HISS+SOC gives Ba3SnO (Imma, orthorhombic) (remark: doubtful: the k-points may have missed a band edge, or a crossing of bands) a computed smallest direct gap of 0.435 eV.
HSE06 predicts that magnesium cyanamide (R-3m, rhombohedral) (-0.8% uniaxial strain along [11-20]) has a computed smallest direct gap of 5.912 eV, an energy relative to the unstrained cell of 0.319 meV/atom and a uniaxial stress, positive in tension of -1.058 GPa.
TASK gives CuInGeS4 (I-4, tetragonal) (+1% biaxial strain in the (100) plane) a computed smallest direct gap of 2.034 eV.
HSE06 gives CuIn3Sb2S2 (P-4m2) (remark: doubtful) a computed smallest direct gap of 0.222 eV.
HSE06+D3(BJ) predicts that PtZr3SSe7 (P3m1, trigonal) has a computed smallest direct gap of 1.019 eV.
TASK predicts that zirconium disulfide (Fd-3m, cubic) (on the lattice of TiS2) has a computed smallest direct gap of 0.435 eV.
DD-PBE0 gives CaTl2Br4 (C2/m) a computed smallest direct gap of 5.030 eV.
DD-r2SCANH predicts that ScAl3N4 (P3m1, trigonal) (-3% biaxial strain in the (0001) plane, other dimensions held) has a computed smallest direct gap of 4.715 eV.
In experiments on Cd0.4Zn0.6O (alloy, wurtzite, P63mc), the optical gap is 2.95 eV (direct, electrodeposited polycrystalline film, optical transmission). mBJ predicts that Cd2Zn3O5 (R3m, rhombohedral) has a computed smallest direct gap of 1.704 eV.
As measured, unstrained SiC (3C, F-43m) has a smallest direct gap of 6.0 eV (298 K). LC-ωPBE gives silicon carbide (Imm2, orthorhombic) (-1.6% biaxial strain in the (100) plane) a computed smallest direct gap of 7.752 eV.
B3LYP predicts that Rb2MgGeTe4 (I-42m) has a computed smallest direct gap of 2.113 eV.
DD-RSH-CAM gives CsRbTe (P4/nmm) (-1.5% biaxial strain in the (001) plane) a computed smallest direct gap of 3.726 eV.
DD-RSH-CAM gives Li2SnBr6 (R-3, rhombohedral) (at 4 GPa) a computed smallest direct gap of 4.191 eV.
CAM-B3LYP gives AlBAs2 (R3m, rhombohedral) (-3% uniaxial strain along [1-100]) a computed smallest direct gap of 4.428 eV, an energy relative to the unstrained cell of 10.44 meV/atom and a uniaxial stress, positive in tension of -5.438 GPa.
HSE06 gives ScIn2AlN4 (R-3m, rhombohedral) (+3.6% biaxial strain in the (0001) plane) a computed smallest direct gap of 2.672 eV.
HSE06 gives Ag2PbBr4 (C2/m, monoclinic) a computed smallest direct gap of 3.628 eV and a hole mass (harmonic mean over directions) of 1.468 m_e.